Ge_Sn in SnGa2MgN4 (No. 121) (substituted fraction x = 1/4) was studied in DFT (r2SCAN), where its substitutional energy equals -0.93 eV.

Within DFT (PBEsol), a (110)-oriented film of Zn2Mg3Sr4 (approximately 8 Å thick, indexed in the ordered unit cell, with In on the outermost Zn sites) is found to have an electronic DOS in a window of about ±0.2 eV centered on the Fermi energy of 0.948 states/eV per atom.

PdPtGe2 (No. 31) was studied in hybrid DFT (HSE06), where its calculated band gap E_g equals 0.00 eV.

the NiBa2O4 (001) surface (No. 139) (12.9 Å slab) was studied in DFT (PBEsol), where its work function equals 3.09 eV.

Within DFT (r2SCAN), Pd2NiIn3 (P4/mmm) is found to have a unit cell dimension a of 3.199 Å, a c-axis length of 9.770 Å, a ρ of 10.23 g/cm3, a mean nearest-neighbour (NN) spacing of 2.771 Å and a mean bond length at the Ni site for 14-fold coordination of 2.926 Å.

Within PBEsol+DMFT, Al_Ni (site 3 of 4) in Ni4CoFe2 (No. 160) (25% Al-doped) is found to have a largest screened d-shell local moment in the paramagnetic phase of 1.980 μB and a max. d-shell μ_inst of 2.456 μB.

Within hybrid DFT (HSE06), Vac_Cu^× (site 1 of 3) in Ga3Cu4AuY2 (No. 115) (30-atom supercell) is found to have an electronic DOS in a window of about ±0.4 eV centered on the Fermi energy of 0.449 states/eV per atom.

Ga2MoTi2 (No. 127) was studied in BEEF-vdW, where its calculated band gap E_g equals 0.00 eV.

Within r2SCAN+rVV10, the AlRu2Ti (110) surface (No. 123) (8.5 Å slab) (remark: doubtful: it includes the strain energy of another functional's geometry) is found to have a specific surface energy of 2.86 J/m².

Within PBEsol+DMFT, BaLaCuO4 (I4mm) is found to have a largest screened d-shell local moment in the paramagnetic phase of 0.178 μB and a max. d-shell μ_inst of 0.934 μB.

ZnCdMg2Te4 (No. 160) was studied in hybrid DFT (HSE06), where its calculated widest band gap in the vicinity of the Fermi level equals 2.065 eV and its calculated electronic gap between occupied and empty levels equals 2.065 eV.

Within hybrid DFT (HSE06), the Nb3TaC2N2 (11-20) surface (No. 187) (7.5 Å slab) is found to have an electronic DOS in a window of about ±0.2 eV centered on the Fermi energy of 0.409 states/eV per atom.

Within mBEEF, MgFe3O4 (Pm-3m) is found to have a magnetic moment of 1.50 μB per atom.

A sheet of ZrSn2Se6 (R-3) (2 layers) was studied in HSE06+D3, where its cleavage energy equals 0.22 J/m².

Ni3CuTi12 (No. 139) was studied in DFT (r2SCAN), where its calculated band gap E_g equals 0.00 eV.

Ti4C3As (C2/m) was studied in PET-MAD-S 1.6 (machine-learned potential), where its average volume per atom equals 11.8 Å³ per atom.

Zn_Te^× in ZnCd3S3Te (No. 156) (32-atom supercell) was studied in hybrid DFT (HSE06), where its calculated widest band gap in the vicinity of the Fermi level equals 0.458 eV and its calculated electronic gap between occupied and empty levels equals 0.458 eV.

AuPd2Fe (No. 123) was studied in DFT (PBEsol), where its electronic DOS in a window of about ±0.2 eV centered on the Fermi energy equals 0.669 states/eV per atom, its Fermi-surface average of v_F equals 4.867 10⁵ m/s, its spin polarization ratio near the Fermi energy equals -57.93 %, its G_Hill equals 60.25 GPa, its Young's modulus (Voigt–Reuss–Hill average) equals 163.3 GPa and its elastic constant C11 equals 280.2 GPa.

Within hybrid DFT (HSE06), Zn substituting for Sb (site 3 of 3) in ScGeSb3Te7 (P3m1) (1 in 9) is found to have a calculated widest band gap in the vicinity of the Fermi level of 0.565 eV and a calculated electronic gap between occupied and empty levels of 0.000 eV.

Within DFT (r2SCAN), Vac_Sn^× in a sheet of SnTiS3Se (36-atom supercell, elemental reference states) is found to have a defect formation energy of 2.82 eV.

The (100) surface of SrMg2Ir2 (I4/mmm) (13.1 Å film) was studied in revTPSS, where its work function equals 3.70 eV.

Within DFT (PBEsol), the Nb3Si2 (100) surface (No. 127) (13.4 Å slab) is found to have a work function of 4.33 eV.

Within DFT (r2SCAN), Vac_Cs^× in SnZnKCs (No. 38) (32-atom supercell) is found to have a total magnetic moment per cell of 0.999 μB and a maximum atom-resolved spin moment of 0.075 μB.

Within DFT (r2SCAN), Vac_Ni^× (site 3 of 5) in Ni8PdFeMn2 (No. 38) (24-atom supercell) is found to have an electronic DOS in a window of about ±0.4 eV centered on the Fermi energy of 0.615 states/eV per atom, a spin polarization ratio near the Fermi energy of -46.67 %, a total magnetic moment per cell of 31.73 μB and a maximum atom-resolved spin moment of 3.818 μB.